Simulation summary

With r2SCAN on r2SCAN+rVV10 geometries, we obtain for a free-standing (112) slab of tetragonal (P42/nmc) HfO2 with 12 cation layers (symmetry-restricted bare slab, Miller indices for a 3.6 × 3.6 × 5.2 Å cell) (remark: not checked against measurements) a relative energy of the parent bulk polymorph, referenced to bulk monoclinic P21/c of 147.5 meV per cation.

Calculations on a free-standing (101) slab of tetragonal (P42/nmc) Hf0.5Zr0.5O2 with 5 cation layers (indices defined for lattice constants 3.6, 3.6, 5.2 Å, hafnium and zirconium occupying alternate planes, double-sided adsorption with 3 NH3 per side in a 45 Å² cell) with PBEsol on r2SCAN+rVV10 geometries (remark: not checked against measurements) yield a relative energy of the parent bulk polymorph, referenced to bulk monoclinic P21/c of 106.6 meV per cation.

With PBEsol on r2SCAN+rVV10 geometries, we obtain for a freestanding ZrO2 membrane with (101) faces and 8 cation layers, derived from the polar oIII polymorph (Pca2_1) (polar axis c, with 1 × (3 O replaced by 2 N) on each face per 37 Å² cell, faces named by its polarization as cut) (remark: not checked against measurements) a relative energy of the parent bulk polymorph, referenced to bulk monoclinic P21/c of 52.3 meV per cation.